Simulation summary

When Zr₂Ir₉Zn (No. 123) is calculated with DFT (r2SCAN), the magnitude of e²qQ/h at the Zn site is 2.60 MHz and the highest-frequency Zn NQR line is 0.781 MHz. When RbCuHfTe₃ (No. 11) is calculated with r2SCAN+rVV10, the magnitude of e²qQ/h at the Cu site is 10.9 MHz, the highest-frequency Cu NQR line is 5.43 MHz, the principal EFG component V_zz at the Hf site is -9.50 ×10²¹ V/m², the (V_xx − V_yy)/V_zz at the Hf site is 0.06, the magnitude of e²qQ/h at the Hf site is 774 MHz and the highest-frequency Hf NQR line is 166 MHz.